Calculated properties

With r2SCAN+rVV10, we obtain for the rhenium(0001)/tantalum hemicarbide (01−12) (anti-CdI2 type) interface a W_sep of 4.29 J m-2, a min(W_sep, 2γ_metal) of 4.29 J m-2, a contact angle (CA) of 70.3 degrees and an interfacial separation of 2.00 Å.

Calculations on P21/m TaS3(10-1) on P63mc ZnO(10-10) with r2SCAN+rVV10 (remark: this method failed a lab check: work of separation) yield a W_sep of 0.574 J m-2.

With r2SCAN+rVV10, we obtain for tetragonal cadmium silicon arsenide (101)/tetragonal InGaAs2(100) [zincblende (110)] a W_sep of 0.700 J m-2, a shortest interatomic distance across the interface of 2.55 Å and an interface dipole (ID) of 0.167 eV.

With r2SCAN+rVV10, we obtain for R-3m PtCoO2(11-20) on R-3m CuAlO2(11-20), fit 2 (remark: this method failed a lab check: work of separation) a W_sep of 3.91 J m-2.